Relaxed structures from a DFT study of the gas-phase abstraction MoH2(EtCp)2 + H → MoH(EtCp)2 + H2

They can include metastable forms and fragments. Learned potentials proposed many of the starting structures.

The products' complex (14 C, 21 H and 1 Mo atoms, doublet), relaxed in ωB97X-D3(BJ):
36
pbc="F F F"
Mo 0.693 0.097 -0.48
C -3.148 1.291 0.002
H -4.204 1.067 0.218
H -3.057 2.385 -0.095
H -2.54 0.974 0.863
C -2.691 0.577 -1.266
H -3.298 0.921 -2.122
H -2.869 -0.506 -1.177
C -1.245 0.792 -1.628
C -0.469 -0.074 -2.451
H -0.815 -1.019 -2.869
C 0.816 0.528 -2.655
H 1.615 0.136 -3.283
C 0.833 1.773 -1.937
H 1.643 2.501 -1.924
C -0.445 1.924 -1.307
H -0.758 2.766 -0.691
C -0.589 -2.916 1.889
H -1.259 -3.31 2.669
H 0.018 -3.758 1.52
H -1.204 -2.547 1.054
C 0.286 -1.796 2.444
H -0.343 -1.004 2.881
H 0.909 -2.188 3.268
C 1.216 -1.165 1.442
C 1.772 0.143 1.548
H 1.542 0.857 2.338
C 2.692 0.337 0.467
H 3.319 1.213 0.306
C 2.69 -0.866 -0.32
H 3.311 -1.067 -1.191
C 1.776 -1.786 0.291
H 1.551 -2.792 -0.06
H -0.692 -0.372 0.334
H 1.579 3.788 1.083
H 1.366 3.099 0.838
